Within r²SCAN+U, Mn3Fe2Nb(PO4)6 [P1] is found to have a ΔH$_{f}$ of -2.35 eV per atom. C$_{12}$H$_{8}$MnN$_{8}$ [P2$_{1}$] was studied in r²SCAN+rVV10, where its Mn 3d orbital occupancy per atom equals 5.2, its Mn 3d-band center vs. VBM (occupied states) equals -1.89 eV, its C 2p orbital occupancy per atom equals 2.4, its C 2p-band center vs. VBM (occupied states) equals -5.91 eV, its N 2p orbital occupancy per atom equals 3.3 and its N 2p-band center vs. VBM (occupied states) equals -5.14 eV.